Calculated properties

Q: What does the study of a defect in DD-RSH-CAM (with r²SCAN's lattice and size correction) give for a vacant oxygen site (VO) in triclinic Li4Mg24Zn8Hf3O40 (No. 1)?
A: The distance of the deepest charge transition level from the closer band edge, calculated with DD-RSH-CAM is 0.90 eV.